{"compound": "monoclinic Li2PbZnO4", "space_group": "Pc", "method": "r2SCAN+rVV10", "E_form [eV per atom]": -1.61}
{"compound": "Pt2InSb", "space_group": "Pmmn", "system": "(001) surface", "method": "PET-MAD, on a structure that it relaxed and DFT didn't", "E_ads(C) (MLIP relaxation and energy) [eV]": 3.78, "CH3 adsorption energy from relaxation with a machine-learned potential [eV]": 0.54, "adsorption energy difference E_ads(C) − E_ads(CH3) from MLIP relaxations [eV]": 3.24}
{"compound": "monoclinic Tl2Si4O9", "space_group": "C2", "method": "r2SCAN+rVV10", "E_form [eV per atom]": -2.58}
{"compound": "MnIBr", "space_group": "P2/m", "method": "r2SCAN+rVV10", "maximum on-site magnetic moment [μB]": 4.50, "magnetic polarization J [T]": 0.00, "magnetic energy difference ΔE = E_other − EFM (lowest-energy other order) [meV per magnetic atom]": -5}